Simulation summary

Al2O3/SiO2 on Si(001), O atom (bonded to 1 Si at 1.59 Å and 1 Al at 1.71 Å with an angle of 114°; 2.2 Å into the amorphous SiO2 from the SiO2/Al2O3 interface nearest the channel's lower face) in a stack | PBEsol ΔSCF on HSE06 geometries (remark: atoms' shifts narrowly missed their lab check; one small model of the interface) | core-level O 1s binding-energy shift (relative to the mean line inside the amorphous SiO2 on the channel's upper face): -1.25 eV | initial-state part of the O 1s shift (relative to the mean line inside the amorphous SiO2 on the channel's upper face): -1.09 eV | final-state (screening) part of the O 1s shift (relative to the mean line inside the amorphous SiO2 on the channel's upper face): -0.16 eV
the reaction SiCl2I2* → SiCl2I* + I* on Si-terminated C49-TiSi2(021) (axes a < c < b) | harmonic transition-state theory on RPBE//rev-vdW-DF2 | log10 of the reaction probability per collision from the gas (300 °C): -8.5
β-trisilicon tetranitride (P6_3/m, no. 176), Ir in an interstitial position (Ir(i)), net spin moment: 0 μB for charge +3, 1 μB for charge +2 | DFT-r2SCAN (remark: such values missed their lab check) | relaxation energy (charge +3, from the geometry of charge +2): 1.04 eV | Huang Rhys factor (charge +3, from the geometry of charge +2): 17 | effective phonon energy (charge +3, along the +3/+2 configuration coordinate): 53 meV | relaxation energy (charge +2, from the geometry of charge +3): 1.05 eV | Huang Rhys factor (charge +2, from the geometry of charge +3): 20 | effective phonon energy (charge +2, along the +3/+2 configuration coordinate): 46 meV
clean GaN(10-10), reaction Al(CH3)3(g) → Al(CH3)2* + CH3* (dissociative adsorption; Al(CH3)2 goes to the N atom and CH3 to the Ga atom) at two top atoms that surface each other across a trough (bare Ga and bare N), 1.32 nm² cell | RPBE//r²SCAN+rVV10 (remark: r2SCAN+rVV10 missed its lab check on barriers) | activation barrier (from the adsorbed state): 0.00 eV | transition-state energy (relative to the separated reactants): -0.62 eV | reverse barrier: 0.50 eV